DFT results

1. W(110) (bare) against a-Si3N4 terminated by NH2 at 4.3 per nm² and NH at 4.3 per nm², initial uptake of trichloro(cyclopentadienyl)hafnium after the inhibitor acetylacetone (enol) (100 Pa; a layer with a one-molecule gap in each cell wherever it stays), precursor partial pressure 10 Pa: transition-state theory on optB88-vdW//r²SCAN+rVV10 (no better than guessing on published processes) (remark: r2SCAN+rVV10 missed its lab check on sticking probabilities; first steps on ideal surfaces, not a film's selectivity; one patch of a glass that a learned potential made; the slab has a lower form; this approach missed its lab check on selectivity; uptake on W(110) may be too high) decadic logarithm of the uptake rate ratio r(W(110))/r(Si3N4) at 150 °C 21.0, decadic logarithm of the uptake rate ratio r(W(110))/r(Si3N4) at 250 °C 18.4